Calculated properties

At the r2SCAN level, the Br_Se defect in ordered YTe0.5Se0.5 (space group R3m) (1 of 7 replaced) shows a lattice constant a of 4.103 Å, a lattice constant c of 21.92 Å, a mean distance from the doped site to its 6 nearest neighbours of 2.935 Å and a change in volume per atom of 0.172 %.
At the r2SCAN level, the (10-10) face of Zn2Sc (space group P63/mmc) (13.5 Å thick film) shows a mean distance to the nearest neighbour of 2.703 Å, a distance between the film's outermost nuclei of 12.34 Å and a shortest distance between two atoms of 2.525 Å.
At the HSE06 level, GaFe6Mn (space group P-6m2) shows a density of states within about 0.4 eV of the Fermi level of 0.363 states/eV per atom, a spin polarisation near the Fermi level of -35.54 % and a largest spin moment on one atom of 3.803 μB.
According to HSE06, the (100) face of AgAuMg2Ba (space group I4mm) (8.9 Å thick film) (remark: doubtful: it includes the strain energy of another functional's geometry) has a surface energy of 0.67 J/m2.
According to HISS+SOC, the (10-10) face of ZrLa2CaO6 (space group R-3) (5.2 Å thick film) has an electron affinity of 1.52 eV.
According to HSE06, the (11-20) surface of CaAg2Se2 (space group P-3m1) (6.4 Å film) has a calculated smallest direct gap of 1.825 eV.
At the mBEEF level, the (101) surface of Pd2Au2Al (space group I4/mmm) (8.6 Å film) (remark: doubtful: it includes the strain energy of another functional's geometry) shows a surface energy of 1.36 J/m2.
At the PBEsol level, the Co_Al defect (next to 9 Al and 3 Mo) in Al5Mo (space group C2/c) (1 of 30 replaced) shows a substitution energy of 0.15 eV.
According to mBEEF, the P_S defect (4-fold site) in NiScLaS3 (space group P21/m) (1 of 12 replaced) (remark: doubtful: the moment doesn't fit the electron count, so bands are partly filled on this k-mesh) has a calculated gap between filled and empty levels of 0.000 eV.
According to r2SCAN, Mg substituting for Al in Ga2AlAsSb2 (space group Cm) (1 in 6) has a calculated widest gap near the Fermi level of 0.562 eV and a calculated gap between filled and empty levels of 0.000 eV.
According to HSE06, a (010)-oriented film of NiLu (approximately 8 Å thick, with Sc on the outermost Lu sites) (remark: doubtful: this k-mesh is coarse for a metal) has a work function of 3.66 eV.
At the LDA level, the Cd_Ga defect in GaZnScO4 (space group Imma) (1 of 4 replaced) (remark: doubtful: it includes the strain energy of another functional's geometry) shows a substitution energy of 4.00 eV.